{"formula": "quartz (silicon dioxide)", "sg": "P3₂21", "case": "pair made of the O self-interstitial and a C substitutional on Si, charge +1, spin 1/2, about C1 symmetry, nucleus: O with 1 O at 1.33 Å and 1 Si at 1.71 Å, 1.33 Å from the atom with the most spin", "xc": "r2SCAN on HSE06 geometries", "remark": "in a test radical the isotropic part was over 25% off the all-electron value", "¹⁷O isotropic hyperfine coupling constant [MHz]": -39.4, "anisotropic part b of the ¹⁷O hyperfine interaction (A∥ = a_iso + 2b) [MHz]": -49.7}
{"formula": "monoclinic HfO2", "sg": "P21/c", "case": "N on O's site next to Si on Hf's site, charge 0, spin 1/2, on the O site with 4 Hf at a mean 2.20 Å, about C1 symmetry, nucleus: O with 3 Hf at 2.06 to 2.15 Å, 2.39 Å from the atom with the most spin", "xc": "r2SCAN on HSE06 geometries", "remark": "this charge is never the stable one; in a test radical the isotropic part was over 25% off the all-electron value", "¹⁷O isotropic hyperfine coupling constant [MHz]": -57.0, "anisotropic part b of the ¹⁷O hyperfine interaction (A∥ = a_iso + 2b) [MHz]": -26.6}